Simulation summary

Nb$_{2}$Zr (Fmmm) by PET-OMAD-S (machine-learned potential) → bulk modulus K 116 GPa
SnGeSi2O8 (Pm) by PBE+D3(BJ) → hole effective mass (harmonic mean over directions) 1.437 m₀
TaNbN2 (P-6m2), (11-20) surface, 8.9 Å film by DFT-PBEsol (remark: doubtful: it includes the strain energy of another functional's geometry) → γ$_{surf}$ 3.0 J m⁻²
Li$_{2}$ClF (P4/mmm) by PBEsol+D3(BJ) → volume per atom 12 Å^3/atom
InGa2AsSb2 (P3m1) by DFT (r2SCAN) → density of states within about 0.2 eV of the Fermi energy 0.059 states/eV per atom
wolframite WNiO$_{4}$ (001), film thickness 4.9 Å by PBEsol+U (remark: not the ground state) → net magnetization 0.3 μB/atom
W2GeSi3 (Amm2), (010) surface, 4.6 Å film by DFT-PBE → density of states within about 0.2 eV of the Fermi energy 0.865 states/eV per atom
PdSeS (P212121) by DFT-PBEsol → unit cell dimension a 5.605 Å, b-axis length 5.711 Å, lattice parameter c 7.496 Å, density ρ 6.020 g/cm3, mean nearest-neighbour (NN) spacing 2.280 Å, minimum nearest-neighbour distance 2.258 Å
HfZrSi2 (P21/m) by MACE-MPA-0 (machine-learned potential) (remark: without LO-TO splitting) → maximum zone-center phonon frequency (no LO-TO splitting) 350 cm-1
TaN (10-10) (P6$_{3}$/mmc), film thickness 5.0 Å by DFT-PBEsol → density of states within about 0.2 eV of the Fermi energy 0.593 states/eV per atom
α-TiCl$_{3}$ by r2SCAN+D3(BJ) (remark: doubtful: the run may have ended in a false, metastable or unconverged electronic or spin state) → unit cell dimension a 5.968 Å, lattice parameter c 17.45 Å, density ρ 2.855 g/cm3, mean nearest-neighbour (NN) spacing 2.410 Å, avg. interlayer spacing 5.816 Å [experiment: a = 6.13, c = 17.54 Å (DO5), density = 2.71 g/cm³ (α, X-ray diffraction)]
γ-Ge3N4 (Fd-3m) by PET-OMat-S+D3(BJ) (machine-learned potential) → volume per atom 10 Å^3/atom
BiSbS$_{3}$ (Cm) by r2SCAN+D3(BJ) → computed electronic band gap 1.2 eV
AlPt (110) (P4/mmm), film thickness 13.7 Å by MEAM (force field) (remark: doubtful) → γ$_{surf}$ 1.9 J m⁻²
Ga$_{3}$P$_{2}$As (P3m1) by HSE06@PBE → computed electronic band gap 2.0 eV
C$_{3}$Si (P3m1), In-for-Si substitution, 1/9 substitution by DFT (r2SCAN) → computed largest E$_{g}$ near the Fermi energy 1.204 eV, computed energy gap between occupied and unoccupied states 0.000 eV